DFT results

compound, symmetry, system, method, remark, result, lab value
K2Li4BiSb, Pmm2, -1.5% uniaxial strain along [001], MACE-MPA-0 (machine-learned potential), -, wavenumber of the lowest-lying optical phonon at the Brillouin zone centre (negative if imaginary) 59.36 cm^-1, -
Al₄PtSi, "R-3m, #166", -, PET-OMAD-S (machine-learned potential), -, wavenumber of the lowest-lying optical phonon at the Brillouin zone centre (negative if imaginary) 87.22 cm^-1, -
VAgF₆, "C2/m, #12", -, PBEsol, doubtful, wavenumber of the lowest-lying optical phonon at the Brillouin zone centre (negative if imaginary) -34.87 cm^-1; ε∞ (isotropic average) 4.499; directionally averaged long-wavelength refractive index 2.121, -
SnCoMn₂, "F-43m, #216", (111)-plane biaxial strain: -2%, r2SCAN, -, wavenumber of the lowest-lying optical phonon at the Brillouin zone centre (negative if imaginary) 133.4 cm^-1, -
PtLi₂K₂O₄, "C2/m, #12", "ε_[001] = +0.5%, uniaxial", MACE-MPA-0 (machine-learned potential), -, wavenumber of the lowest-lying optical phonon at the Brillouin zone centre (negative if imaginary) 69.74 cm^-1, -
ZnAu₃, "P4/mmm, #123", -, LDA, -, wavenumber of the lowest-lying optical phonon at the Brillouin zone centre (negative if imaginary) 79.74 cm^-1, -
AuAg₂Ti, "I4/mmm, #139", -, PBEsol, -, wavenumber of the lowest-lying optical phonon at the Brillouin zone centre (negative if imaginary) 112.8 cm^-1, -
La2PtAu, R-3m, -, WC, -, wavenumber of the lowest-lying optical phonon at the Brillouin zone centre (negative if imaginary) 78.65 cm^-1, -
InZnF₆, "R-3, #148", strained +3.6% in shear between [0001] and [1-100], PBEsol, -, wavenumber of the lowest-lying optical phonon at the Brillouin zone centre (negative if imaginary) 90.18 cm^-1, -
Al₂GaInN₄, "I-4, #82", "(001) biaxial strain, ε∥ = +3%, ε⊥ = 0", PBEsol, -, wavenumber of the lowest-lying optical phonon at the Brillouin zone centre (negative if imaginary) 174.3 cm^-1, -
HfMg₆O₈, "Fm-3m, #225", -, MACE-MPA-0 (machine-learned potential), -, wavenumber of the lowest-lying optical phonon at the Brillouin zone centre (negative if imaginary) 122.7 cm^-1, -
beta-KrF2, P42/mnm, -, BEEF-vdW, -, wavenumber of the lowest-lying optical phonon at the Brillouin zone centre (negative if imaginary) 36.33 cm^-1, -
L21 AlNi₂Ta, -, (001)-plane biaxial strain: -0.5%, HSE06, -, wavenumber of the lowest-lying optical phonon at the Brillouin zone centre (negative if imaginary) 132.6 cm^-1, -
MgPb₃S₂Se₂, "R-3m, #166", -, MACE-MPA-0 (machine-learned potential), -, wavenumber of the lowest-lying optical phonon at the Brillouin zone centre (negative if imaginary) 34.66 cm^-1, -
tetragonal potassium azide, -, "ε_[100] = -3%, uniaxial", PBEsol, -, wavenumber of the lowest-lying optical phonon at the Brillouin zone centre (negative if imaginary) 95.25 cm^-1; ε∞ (isotropic average) 2.621; directionally averaged long-wavelength refractive index 1.619, unstrained KN3 (I4/mcm): electronic permittivity 2.3
RuZr₃, "Immm, #71", -, r2SCAN, -, wavenumber of the lowest-lying optical phonon at the Brillouin zone centre (negative if imaginary) 107.9 cm^-1, -
KLi2F3, Immm, +0.8% biaxial strain in the (010) plane, r2SCAN, -, wavenumber of the lowest-lying optical phonon at the Brillouin zone centre (negative if imaginary) 130.5 cm^-1, -
CuPS₃, "P4₂/mnm, #136", under 8 GPa, r2SCAN, -, wavenumber of the lowest-lying optical phonon at the Brillouin zone centre (negative if imaginary) 50.13 cm^-1; ε∞ (isotropic average) 7.886; directionally averaged long-wavelength refractive index 2.808, -
Al₂GaAs₃, "I-4m2, #119", -, r2SCAN, -, "wavenumber of the lowest-lying optical phonon at the Brillouin zone centre (negative if imaginary) 78.93 cm^-1; lattice thermal conductivity at room temperature, averaged over x, y and z 45.26 W/m-K; phonon thermal conductivity perpendicular to the c-axis at room temperature 49.68 W/m-K; average lattice thermal conductivity of the isotopically pure crystal at room temperature 45.91 W/m-K", -
NaCsSeF₆, "P312, #149", (0001)-plane biaxial strain: +2%, r2SCAN, -, wavenumber of the lowest-lying optical phonon at the Brillouin zone centre (negative if imaginary) 20.34 cm^-1; ε∞ (isotropic average) 2.065; directionally averaged long-wavelength refractive index 1.437; Δn (ne − no) -0.008, -
CaSrCs₂Br₆, "Fm-3m, #225", -, HSE06, -, wavenumber of the lowest-lying optical phonon at the Brillouin zone centre (negative if imaginary) -27.07 cm^-1, -
CsAuF6, R-3m, +1% biaxial strain in the (0001) plane, PET-MAD-S 1.6 (machine-learned potential), -, wavenumber of the lowest-lying optical phonon at the Brillouin zone centre (negative if imaginary) -50.31 cm^-1, -
Al₂Sr₃As₃P, "C2, #5", "ε_[100] = -1.2%, uniaxial", HSE06, -, wavenumber of the lowest-lying optical phonon at the Brillouin zone centre (negative if imaginary) 57.62 cm^-1, -
CdNiRhSc, "F-43m, #216", -, PET-OMat-S (machine-learned potential), -, wavenumber of the lowest-lying optical phonon at the Brillouin zone centre (negative if imaginary) 139.3 cm^-1, -